Simulation summary

fluorinated (-111) surface of monoclinic HfO2 with 18.3 F atoms per nm², surface Hf atom (bonded to 3 O and 4 F, and to C of the adsorbate; 2.2 Å below the adsorbate-free surface's top heavy atom) beside intact adsorbed InMe3, coverage = 0.76/nm2; PBEsol ΔSCF on r2SCAN+rVV10 geometries (remark: its lab check passed, but had no case like this; the surface is metastable, as it has a lower form; partly dissociated, with a bond stretched by over 18%; its calibration, in a metal, may not carry over; at best metastable, as a reacted form is lower; a bond of the surface opens; less sure for a transition metal in a compound); core-level Hf 4f7/2 binding energy (from the vacuum level of the adsorbate-free surface, calibrated to one measured line) 23.79 eV